Computed values

When triclinic KNaMgTe2 (space group P-1, triclinic) is calculated with DFT (PBE), the formation energy is -0.98 eV per atom.
When CeRe2O7 (space group Cmcm) is calculated with r2SCAN+U (remark: the magnetic order is undecided), the net magnetic moment is 0.22 μB per atom.
When monoclinic dysprosium oxide (gap: HSE06, wavelength: 589, thickness: 500) is calculated with PBE with independent particles and HSE06's gap, at long wavelengths, the long-wave refractive index by independent particles is 2.00 and the long-wave birefringence by independent particles is 0.040. Measurements on Dy2O3 (C2/m) find a refractive index of 2.035 (B, at 589 nm).
We ran a test of r2SCAN+rVV10's magnetic order (no splitting calculated) on cubic KOsO3 (space group Fd-3m, cubic) and found that its mean altermagnetic splitting in HSE06 is 0.000 eV.
When monoclinic KCr3Se2S3 (space group C2/m, monoclinic) is calculated with r2SCAN meta-GGA, the computed band gap is 0.24 eV.
We ran HSE06 hybrid DFT on orthorhombic LuSBr (space group Pmmn, orthorhombic) and found that its computed least direct gap is 3.90 eV.
We ran r2SCAN meta-GGA on trigonal Hg2FePd3Se6 (space group P-3m1, trigonal) and found that its density is 8.22 g/cm³, its cohesive energy is 3.11 eV/atom and its states at Fermi level is 0.255 per eV per atom.
We ran r2SCAN+rVV10 on triclinic PdAu2Cl4 (space group P-1, triclinic) and found that its formation energy is -0.46 eV per atom.
We ran r2SCAN meta-GGA on cubic copper iron sulfide (CuFeS2) (space group F-43m, cubic) and found that its largest atomic moment is 3.34 μB, its magnetisation is 0.00 T, its size of the spin polarisation at Fermi level is 0.0 % and its lead of parallel spins over the best other order is -198 meV per magnetic atom. Measurements on CuFeS2 (chalcopyrite, I-42d) find an ordered moment of 3.8 μB (for Fe).
We ran DFT (PBE) on tetragonal Lu4Ru4Ir3As6 (space group I4/mmm, tetragonal) and found that its volume is 16.9 Å³ per atom.
We ran r2SCAN+rVV10 on orthorhombic CsAgCrF6 (space group Imma, orthorhombic) and found that its density is 4.73 g/cm³, its energy above competing phases is 12 meV/atom, its cohesive energy is 4.04 eV/atom and its states at Fermi level is 0.65 per eV per atom.
We ran PBEsol+DMFT at 600 K, paramagnetic on Cs2InCrCl6 (space group Fm-3m) (double counting: following, kelvin: 600) and found that its paramagnet's largest lasting local moment along one axis by DMFT is 3.3 μB.
When BaCeO3 (space group Pnma) is calculated with r2SCAN meta-GGA, the net magnetic moment is 0.00 μB per atom.
When MnCoB (space group P4/mbm) is calculated with r2SCAN meta-GGA, the bulk modulus is 212 GPa.
We ran G0W0 with the Bethe-Salpeter equation (from r2SCAN) on monoclinic cesium triborate (CsB3O5) (space group Cc, monoclinic) (remark: estimated for the indirect exciton, with the direct one at 7.27 eV) and found that its computed optical gap by G0W0 and the Bethe-Salpeter equation is 7.11 eV. Experiment gives CsB3O5 (P212121) an optical gap of 7.42 eV (absorption edge).
When rhombohedral Cs2KAu3Sb2 (space group R-3m, rhombohedral) is calculated with r2SCAN+rVV10, the formation energy is -0.49 eV per atom.
We ran HSE06 hybrid DFT on rhombohedral Mg2H(BH4)3 (space group R32, rhombohedral) and found that its computed band gap is 6.91 eV.
When rhombohedral CuCdOCl (space group R3m, rhombohedral) is calculated with r2SCAN meta-GGA, the net magnetic moment is 0.00 μB per atom.
When NaCuNb2O6 (space group R3) is calculated with r2SCAN meta-GGA, the formation energy is -2.40 eV per atom.
When perovskite yttrium scandate is calculated with r2SCAN meta-GGA, the bulk modulus is 178 GPa.
When NiF3 (space group P21/c) is calculated with r2SCAN+U, the density is 4.35 g/cm³.
We ran DFT (PBE) on cubic Tm3S4 (space group Pm-3m, cubic) and found that its density is 6.69 g/cm³ and its states at Fermi level is 0.20 per eV per atom.
We ran r2SCAN+rVV10 on monoclinic sodium triborate (NaB3O5) (space group P2_1, monoclinic) and found that its density is 2.65 g/cm³, its energy above competing phases is 22 meV/atom and its cohesive energy is 6.37 eV/atom. Measurements on (Na2O)0.25(B2O3)0.75 (alloy, amorphous) find a density of 2.266 g/cm³ (annealed glass, batch composition, Archimedes in kerosene).
When orthorhombic ScW3Re2B4 (space group Pmmm, orthorhombic) is calculated with r2SCAN meta-GGA, the formation energy is -0.42 eV per atom.